DFT results

With r2SCAN+rVV10, we obtain for atomic Cl adsorbed on bare NiSi(010), in the setting Pnma, whose b is the shortest axis (coverage 0.89 per nm²) (remark: not checked against measurements; the thin slab distorts; the surface is metastable, as it has a lower form) an electronic adsorption energy ΔE_ads, exothermic negative of -3.91 eV and an adsorption energy relative to ½ Cl2 of -2.60 eV.
With r2SCAN on r2SCAN+rVV10 geometries, we obtain for a free-standing (100) film of 8 cation layers cut from tetragonal (P42/nmc) ZrO2 (indexed on a 3.6 × 3.6 × 5.2 Å cell, with 1 HCl taken up on each face per 37 Å² cell) (remark: not checked against measurements) a surface formation energy (mean of both faces, relative to the crystal and free HCl at 0 K) of 0.5 J/m^2, an E_rel w.r.t. monoclinic P21/c bulk and HCl(g) at 0 K of 237.5 meV per cation and a ΔE_bulk of the parent phase relative to the m-phase (P21/c) of 79.8 meV per cation.
Calculations on MgAg2Zn in Fm-3m (r2SCAN structure) with r²SCAN yield a ballistic conductance per unit area across the (001) plane of 0.851 ×10¹⁵ S/m², a ballistic conductance per unit area across the (110) plane of 0.835 ×10¹⁵ S/m² and a ballistic conductance per unit area across the (111) plane of 0.873 ×10¹⁵ S/m².
Calculations on the gas-phase reaction CrI → Cr + I with a collision-limit estimate on PBE0-D3(BJ) (remark: not checked against measurements) yield an upper-limit estimate of log10(k_∞ / s⁻¹) at T = 200 °C of -13.3, an upper-limit estimate of log10(k_∞ / s⁻¹) at T = 300 °C of -8.5 and an upper-limit estimate of log10(k_∞ / s⁻¹) at T = 400 °C of -5.2.
Calculations on Ga-Ta co-doped m-Hf0.5Zr0.5O2 (P21/c), 6.25 cat% Ga and 6.25 cat% Ta (stress-free, one quasi-random Hf14Zr14Ga2Ta2O64 cell) with HSE06 on r2SCAN+rVV10 geometries (remark: not checked against measurements) yield an energy difference from the polar Pca2_1 phase, E − E(Pca2_1) of -63.2 meV per formula unit.
With transition-state theory on optB88-vdW//r2SCAN+rVV10, we obtain for dichlorobis(cyclopentadienyl)hafnium adsorbed on clean W(110) (1.13 nm² cell) (remark: not checked against measurements; the adsorbed molecule has a nearly broken bond) an Arrhenius E_des for intact molecular desorption at 250 °C of 1.74 eV, a log10 of the rate coefficient for molecular desorption in s⁻¹ at 150 °C of -2.0, a log10 of the rate coefficient for molecular desorption in s⁻¹ at 250 °C of 2.0, a log10 of the rate coefficient for molecular desorption in s⁻¹ at 350 °C of 4.7 and a log10 of the rate coefficient for molecular desorption in s⁻¹ at 450 °C of 6.6.
Calculations on Bi adatom on a freestanding GaS monolayer with HSE (remark: such sites, shapes and spins missed their lab check) yield a net spin polarization N_↑ − N_↓ in the +2 charge state of 1 μB, a d_min(Bi–S) in charge state +2 of 2.62 Å, a h_Bi above the outer atomic plane (q = +2) of 1.92 Å, a Bi Bader charge, charge state +2 of 1.07 e, a net spin polarization N_↑ − N_↓ in the +1 charge state of 2 μB and a d_min(Bi–S) in charge state +1 of 2.60 Å.
With B2GP-PLYP-D3(BJ)//ωB97X-D3(BJ), we obtain for the electron-induced loss of a singly charged bromine cation from gas-phase SiBr3I leaving neutral SiBr2I and 2 free electrons (remark: not checked against measurements) a thermochemical onset at 0 K of 15.32 eV.
With scalar-relativistic PBE0, we obtain for an isolated pair of neutral Ne and Br atoms (lowest electronic state found, relative to the separate atoms) (remark: not checked against measurements) a V(r = 0.15 Å) of 11562.3 eV, a V(r = 0.2 Å) of 6732.1 eV, a V(r = 0.25 Å) of 4283.2 eV, a V(r = 0.3 Å) of 2814.2 eV, a V(r = 0.35 Å) of 1912.8 eV and a V(r = 0.4 Å) of 1342.4 eV.
With HSE, we obtain for a v(Sn) center in cassiterite (tin dioxide) (charge -2, spin 1, about Ci symmetry, nucleus: O with 2 Sn at 2.07 to 2.10 Å, with the most spin, mean of 2 alike) (remark: this charge is never the stable one) a Fermi contact hyperfine coupling a_iso of ¹⁷O of -25.4 MHz, a ¹⁷O dipolar hyperfine coupling T (A∥ = a_iso + 2T) of -67.0 MHz, a ¹⁷O NQCC of -14.3 MHz, a quadrupolar asymmetry parameter η_Q of 0.69, a spin density integrated over the atom's Voronoi cell of 0.917 electrons and a s contribution to the site's PAW-sphere spin magnetisation of 0.013 electrons.
With r2SCAN molecular dynamics, we obtain for one impact of a neutral 25 eV Ar atom on Mo(110), with half a layer of O in threefold hollows (2×1) (incident along the normal, on a line that passes 0.72 Å from O 1.1 Å above the top and 0.97 Å from Mo 0.1 Å below the top, slab at 0 K, depths below the host's highest atom, negative above it) (remark: one trajectory, not a mean) a substrate kinetic energy E_k at 1.2 fs of 0.00 eV, a substrate kinetic energy E_k at 7.1 fs of 0.00 eV, a substrate kinetic energy E_k at 13.1 fs of 0.06 eV, a substrate kinetic energy E_k at 19.5 fs of 1.76 eV, a substrate kinetic energy E_k at 29.1 fs of 5.19 eV and a substrate kinetic energy E_k at 36.9 fs of 9.19 eV.
With CCSD(T)//ωB97X-D3(BJ), we obtain for the gas-phase dissociation Se(vinyl) → Se + C2H3 (remark: not checked against measurements) a bond dissociation energy D_0 of 3.12 eV.
Calculations on *CHCHCHCHCCHC → *CCHCHCHCCHC + *H over Ni(111) with rev-vdW-DF2 (remark: not checked against measurements) yield a reaction energy with each species adsorbed separately of -0.10 eV.
With LAK on r2SCAN geometries, we obtain for a Ga atom (neighbours O at 1.90, 1.91, 1.95, 2.06 and 2.15 Å; nearest metal In at 3.11 Å; 2.55 Å from the defect) at interstitial H (charge +1; as a hydroxyl; nearest metals Zn at 2.5 Å, Ga at 2.6 Å, Zn at 2.6 Å, In at 2.6 Å and In at 2.8 Å) in low-density amorphous InGaZnO4 (4.75 g/cm³) (remark: such values missed their lab check; a learned potential made the glass) a gallium-71 quadrupolar coupling C_Q of 15.4 MHz and a η_Q of 0.28.
With HSE, we obtain for tetragonal P42/nmc HfO2 with Zr substituting 50% of the cations (stress-free, one quasi-random Hf16Zr16O64 cell) (remark: not checked against measurements) a mean high-frequency relative permittivity of 4.60.
Calculations on a 3-atom Ru cluster on TiN(111), with a full layer of F in the places of the next N (lowest form found, including any reaction with the surface) with GGA-PBEsol (remark: the same calculation in r2SCAN+rVV10 missed its lab check; it reacts with the surface, and a lower structure may well be missing; an idealized termination) yield a cluster binding energy per atom vs. separated adatoms on the surface (positive = bound) of 1.55 eV, an E_f/atom, referenced to the bulk metal of 2.80 eV and a cluster binding energy per atom with respect to atoms in vacuum (> 0 if bound) of 4.97 eV.
With PBEsol (partly with r2SCAN force constants) + T-matrix and Boltzmann transport, we obtain for a Hf(Si) center in 4H-silicon carbide in P63mc (4H polytype, quasi-cubic (k) Si site, neutral, 1e20 defects/cm³, averaged over directions) (remark: the same calculation in r2SCAN missed its lab check; from a small supercell, whose images affect the defect strongly) a decrease in the lattice contribution to the thermal conductivity at 300 K of 70 % and a Δ(1/κ) at 300 K of 5.5 m K/kW.
With rev-vdW-DF2 on r2SCAN+rVV10 geometries, we obtain for the reaction Al-N + H2O → Al-OH + H-N of one molecule with one Al-N bond in vitreous Al3O3N (at one 1.82 Å bond picked as typical, with the attacked Al bonded to 2 O and 2 N, and the leaving N to 4 Al at angles of 106°, 115° and 127° to the bond) (remark: the same calculation in r2SCAN+rVV10 missed its lab check on reaction energies; a learned potential made the glass; other bonds change too; the search is unsure in glasses with a metal; the attacked bond doesn't fully break) an overall reaction energy from the free gas molecule and guest-free glass to the product (negative if downhill) of 0.17 eV.
Calculations on gaseous ZrCl4(NH3)⁺ (doublet, cation of: amminetetrachlorozirconium) with ωB97X-D3(BJ) yield a shortest center-to-ligand Zr-Cl distance of 2.279 Å, a maximum centre-to-ligand Zr–Cl distance of 2.464 Å, a d(Zr–N) of 2.305 Å, a smallest chlorine–zirconium–chlorine angle of 63 °, a max. bond angle Cl-Zr-Cl of 123 ° and a smallest Cl–Zr–N valence angle of 82 °.
Calculations on HCl/Si(111):CH3, with each top-layer Si bonded to a single CH3 (coverage 0.87 per nm², intact) with RPA+rSE@PBEsol//r2SCAN+rVV10 (remark: not checked against measurements) yield an electronic adsorption energy ΔE_ads, exothermic negative of -0.12 eV.
Calculations on a v(O) center in monoclinic gallium oxide (on the O site with 3 Ga neighbours at a mean 1.87 Å, net spin 1 μB at charge +1 and 0 μB at charge 0, in a metastable form at charge +1) with HISS (remark: one charge is never the lowest (negative U); from an extrapolated curve; such barriers missed their lab check, and real ones can be far lower) yield a classical e⁻ capture barrier (CCD curve crossing, q_initial = +1) of 0.22 eV.
With r²SCAN, we obtain for interstitial N at the (101)[010] symmetric tilt grain boundary in θ-CuAl2 (most stable interstitial site, one solute atom per 0.92 nm²) (remark: not checked against measurements; a lower structure of the clean boundary exists) an interstitial segregation energy with respect to bulk CuAl2 (negative if segregation is exothermic) of -0.52 eV.
With r²SCAN, we obtain for the H(i)–H(i) pair in tetragonal HfSiO4 (hafnium silicate) in I41/amd (charge 0, C2 symmetry, local vibrational mode: the 2nd highest of 2, mainly a rattling of the whole H2 molecule) a harmonic vibrational frequency of 1203 cm-1.
Calculations on the reaction AsOBr3(g) → AsBr3(g) + O(g) with B2GP-PLYP-D3(BJ)//ωB97X-D3(BJ) (remark: not checked against measurements) yield a bond dissociation energy D_0 of 3.02 eV.